Calculations on the Tl_Ge defect in rhombohedral GeAs2Te4 (R-3m, No. 166) (1 out of 4) with r2SCAN+rVV10 yield a lattice parameter along the a axis of 4.131 Å, a unit cell dimension c of 39.99 Å, an average bond length at the dopant site (6 nearest neighbors) of 3.095 Å and a ΔV/V (per-atom volumes) of 0.980 %.

Calculations on a neutral Nb-on-Ta antisite (site 1 of 2) in Ta2NbV3N6 (P-6) (36-atom cell) with DFT-HSE06 yield a D(E) averaged from about 0.4 eV below to about 0.4 eV above EF of 0.152 states/eV per atom.

Calculations on tetragonal Zn4PS2Cl (I4/mmm, No. 139) with DFT-HSE06 yield a calculated VBM–CBM gap of 0.0 eV.

Calculations on trigonal BaMnP2Se8 (P-3, No. 147) with SevenNet-l3i5 (machine-learned potential) yield a lowest zone-centre optic mode frequency (negative when imaginary) of 22.49 cm-1.

Calculations on hexagonal TiMoAlC (P6_3mc, No. 186) with vdW-DF3-opt2 yield a D(E) averaged from about 0.4 eV below to about 0.4 eV above EF of 0.432 states/eV per atom.

With DFT-r2SCAN, we obtain for the Zn_Ga defect (site 2 of 2) in rhombohedral In2Ga2S3Se3 (R3, No. 146) (25% Zn-doped) a calculated ε(lowest unoccupied) − ε(highest occupied) of 0.000 eV.

With DFT-HSE06, we obtain for an orthorhombic In2Se(001) slab (Cmcm, No. 63) (15.0 Å thick) (remark: doubtful: it includes the strain energy of another functional's geometry) a surface energy of 0.1 J/m^2.

Calculations on a tetragonal LaSc2Al3(110) slab (P4/mmm, No. 123) (9.8 Å thick) with mBEEF (remark: doubtful: it includes the strain energy of another functional's geometry) yield a surface energy of 1.0 J/m^2.

With DFT-HSE06, we obtain for the neutral V_Si defect in tetragonal ScFeSi (P4/nmm, No. 129) (24-atom supercell, referenced to the pure elements) (remark: doubtful: it includes the strain energy of another functional's geometry) an energy of formation of 1.1 eV.

Calculations on the Gd_Y defect (14-fold site) in trigonal Y6RuIn2 (P31m, No. 157) (1 out of 18) with DFT-HSE06 (remark: doubtful: it includes the strain energy of another functional's geometry) yield a substitution energy of 0.1 eV.

With DFT-PBEsol, we obtain for wolframite NiWO4 (remark: not the ground state) a calculated widest gap in the density of states around EF of 0.366 eV and a calculated ε(lowest unoccupied) − ε(highest occupied) of 0.366 eV. In experiments on it, the band gap is 2.97 eV (wolframite).

Calculations on the (110) surface of La5PtZn4 (P4/mmm) (10.5 Å film) with DFT-HSE06 yield a calculated VBM–CBM gap of 0.0 eV.

Calculations on the (11-20) surface of GeHfO3 (R3m) (11.5 Å film) with sX-LDA yield an ionization potential of 6.1 eV.

Calculations on lapieite (CuNiSbS3) with DFT-PBEsol yield a cell volume per atom of 18 Å3/atom.

Calculations on trigonal Rb2MgFeH6 (P-3m1, No. 164) with MACE-MPA-0+D3(BJ) (machine-learned potential) yield a cell volume per atom of 14 Å3/atom.

Calculations on monoclinic VH4O2I2 (C2/m, No. 12) with DFT-r2SCAN (remark: doubtful) yield a me* of 1.27 m₀.